Computed values

(101) surface of α-cristobalite SiO$_{2}$ with 4.9 Q³ silanols per nm², reaction O-ZrI3* + NH3 → O-ZrI2(NH2)* + HI (co-reactant's ligand exchange; following O-H* + ZrI4 → O-ZrI3* + HI; the grafted Zr is bonded to one O and one OH of the surface), 1.63 nm² supercell
functional: r2SCAN+rVV10
lower bound on the magnitude of the TS imaginary frequency: 378 1/cm